Ba2AuCuAs2 (space group P-6m2), 6 GPa / PET-OMat-S (machine-learned potential) / volume: 24.7 Å³ per atom